Calculated properties

ZnCu₂I₄ in I4̄2m, No. 121 by r²SCAN (remark: without LO-TO splitting) => top optical phonon 171 cm⁻¹